{"compound": "Ru at the coincidence interface of Ir(111) with N-terminated WC-type TaN(0001)", "system": "substituting for Ir 1.0 Å from the interface plane, one solute atom per 1.02 nm², matched at 16:13 surface cells, rotated by 13.9°, TaN strained by 2.7% and 2.7%", "method": "r2SCAN", "remark": "not checked against measurements; an idealized interface, with no sites tried inside the TaN", "solute segregation energy, referenced to a substitutional site in bulk Ir (negative values favour segregation) [eV]": -0.01}
{"compound": "Ag at the Σ7 symmetric tilt GB with (321) boundary plane and [-111] rotation axis in fcc Ir", "system": "solute swapped for an Ir atom 0.5 Å from the plane of the boundary, one per 0.83 nm² of boundary area", "method": "r2SCAN", "remark": "this method missed its lab check", "solute segregation energy, referenced to a substitutional site in bulk Ir (negative values favour segregation) [eV]": -0.04}
{"compound": "Ti segregated to the coincidence interface between Ir(111) and N-terminated wurtzite AlN(000-1)", "system": "one impurity atom per 0.77 nm², near-coincidence match of 4:3 surface cells, in-plane rotation 30°, misfit accommodated by straining AlN 1% and 1%", "method": "PBEsol", "remark": "not checked against measurements; an idealized interface, with no sites tried inside the AlN", "solute binding energy at the most stable site relative to a substitutional site in bulk Ir, negative if bound [eV]": -0.66}